formula, system, method, remark, result
AlH3Cl* → AlH2Cl* + H* on Al/Cu-terminated θ-CuAl2(101), -, rev-vdW-DF2, this method missed its lab check, activation energy (Ea) relative to the adsorbed reactant state 0.28 eV
4H-SiC(0001):H (one H per top Si atom) following adsorption of 4.1 HCl per square nanometre, "reaction HCl(g) → HCl(surface, split or whole), 0.98 nm² cell", rev-vdW-DF2//r²SCAN+rVV10, "r2SCAN+rVV10 missed its lab check on metals; a rebuilt layer, which a real surface needn't reach; on the hexagonally stacked one of this polytype's two terraces", mean reaction energy between zero coverage and this coverage -0.59 eV; average ΔE of reaction over the coverage range from 3.1 per nm² to the present coverage -0.69 eV
hydroxylated alpha-phase Al2O3 (0001) with 15.3 × 10¹⁴ bridging OH groups per cm², "O atom (in C4H10AlO4; bonded to O and Al) of the adsorbed product of the step O-AlMe(OiPr)* + O3 → O-Al(OiPr)(OOOMe)* (earlier: AlMe2(OiPr) monomer binds at O-H and loses Me as CH4), coverage 0.73 per nm²", r²SCAN+rVV10, the product may have lower forms, d(O–O) 1.41 Å; interatomic distance between bonded O and Al atoms 1.81 Å; perpendicular height above the outermost heavy atom of the adsorbate-free substrate 2.6 Å
"magnesium and tungsten co-doped HfO2, monoclinic P21/c polymorph, 6.25% and 6.25% of cation sites respectively", "stress-free, one quasi-random Hf28Mg2W2O64 cell", HSE06 on r²SCAN+rVV10 geometries, not checked against measurements, calculated bandgap energy (counting any defect levels) 3.82 eV
H/Si(001)-(2×1) (fully covered apart from the reacting sites), "band of the Ge-H stretch of GeH bonded to three Si (one mode per cell) at the reacting site before the step Br* + H* → HBr(g) (at neighbouring atoms of two dimers in one row (Ge-Br and Ge-H)), 2.4 nm² cell", r²SCAN+rVV10, not checked against measurements, surface-normal component of the infrared intensity per cell 18 km/mol
GaAs(110) clean surface, "reaction Te (adatom) + As (top layer) → Te (top layer) + As (adatom) (an adatom's exchange into the top layer), 1.35 nm² cell", HSE06-D3(BJ)//r²SCAN+rVV10, not checked against measurements, reaction energy (negative = exothermic) 0.24 eV
an O vacancy near the interface of orthorhombic Hf0.5Zr0.5O2(100) on amorphous Al2O3, "2.3 Å into the amorphous Al2O3 from interface 1, at a site bonded to 3 Al", DFT-HSE06, one site in one model; this method missed its lab check, "isotropic Al-27 hyperfine coupling constant of the atom with the largest spin density, charge state +1 526.5 MHz"
AlN(10-10) passivated with a single NH2 on every outermost Al and a single H on every outermost N, "etch step *Al + *NH + HF(g) + NH3(g) → *Al-F + *NH-H + NH3(g) (HF splitting its H-F bond over Al and NH, with NH3 as the proton's relay), 0.93 nm² cell", r²SCAN+rVV10, other bonds change too; the saddle covers only a later part of the step, zero-point correction to the activation barrier (from an intermediate) 0.00 eV; ZPE correction to the transition-state energy relative to the separated reactants 0.13 eV
phosphosilicate glass with one P to eight Si (modelled as Si32P4O74), "reaction P=O + H2 → P(H)-OH of one molecule with one P=O bond, at one 1.45 Å bond picked for a low transition state, with the attacked P bonded to 4 O, and the double bond's O to 1 P", transition-state theory on r²SCAN+rVV10, not checked against measurements; the glass is a bond-switching model; other bonds change too; the highest of 2 saddles; a higher saddle may lie on the way; no tunnelling or back reaction, pre-exponential factor including the ZPE term at 900 °C (log10 of the value in s⁻¹) 11.3
amorphous oxide with a metal composition of In:Ga:Zn = 1:4:1, "O atom (bonded to 2 Ga and 1 Zn at 1.81 to 1.95 Å), defect-free, quenched sample 6", DFT-r2SCAN, such values missed their lab check; a learned potential made the glass, ¹⁷O C_Q 4.98 MHz; electric-field-gradient (EFG) asymmetry η 0.40
an N dangling bond (backed by three Ga) with added F near the interface of SiO2 on the polar faces of GaN, "1.1 Å into the GaN from interface 2, the N face, (000-1), of GaN against SiO2", DFT-HSE06, "one site in one model; the site was built around H, so may be tight; a lower structure may be missing; the passivant doesn't stay bonded at the defect; the defect moves or rebonds away from this site; not checked against measurements", "F trapping energy relative to the F interstitial 4.9 Å into GaN (positive = bound), EF = EC of GaN 0.38 eV"
bare rutile TiO2(110), "ordered monolayer of the sulfonic acid C8H18O3S (R-SO3H → RSO3* + H*, R = octyl, H* on a surface anion)", rev-vdW-DF2, "this kind of calculation missed its lab check; sensitive to the slab's thickness; at one density or more, not every molecule is bonded to the surface; at one density or more, protons moved, so the layer isn't quite the equation's product", "most favourable monolayer density in terms of energy per molecule (of 2.61, 3.49 and 5.23) 2.61 molecules/nm²"